Computed values

HSE12 predicts that monoclinic La$_6$AgAuO$_{12}$ (space group C2/m, no. 12) (remark: doubtful: it includes the strain energy of another functional's geometry) has an energy of mixing ΔE$_{mix}$ (reference states: La$_3$AgO$_6$ and La$_3$AuO$_6$, both in space group P2/m) of -0.137 meV/atom.